Ag2Cu3NiSn2 (Pm), neutral missing Ag atom (next to 2 Ag, 4 Cu, 2 Ni and 4 Sn), calculated in a cell of 32 atoms
functional: DFT-PBEsol
density of states within about 0.4 eV of the Fermi energy: 0.390 states/eV per atom

TiRh2Al3 (P4/mmm), (1 1 0) surface plane, thickness t = 6.2 Å
functional: SOGGA
remark: doubtful: it includes the strain energy of another functional's geometry
surface energy σ: 2.18 J/m2

EuMg2Sb2 (P-3m1), neutral Mg-on-Eu antisite, 30-atom cell
functional: DFT-HSE06
net spin magnetic moment per cell: 35 μ_B
highest spin magnetic moment among all atomic sites: 6.990 μ_B

Ta5Cr (Cmmm), neutral missing Cr atom, Ta-rich case, periodic cell with 24 atoms
functional: PET-MAD-S 1.6 (machine-learned potential)
formation energy E_f: 2.53 eV